Calculated properties

Task: estimate the r²SCAN result for a Zn atom (bonded to 4 O; 2.86 Å from the defect) at an O vacancy holding two H (charge +2; as one H on metal and a hydroxyl; the missing O was bonded to 2 In, 1 Ga and 1 Zn; nearest metals Ga at 1.7 Å, Zn at 2.2 Å, In at 2.3 Å, In at 2.3 Å and In at 3.7 Å) in amorphous InGaZnO4 quenched at 270 K/ps (remark: not checked against measurements; a learned potential made the glass; without the cell's charged background, about 0.2 eV higher per unit of positive charge; with the core hole its sign may differ).
Answer: initial-state zinc 1s core-electron binding energy minus its mean value in the film without defects -0.38 eV and Zn 1s binding energy shift in the initial-state approximation, relative to the same atom without the defect 0.03 eV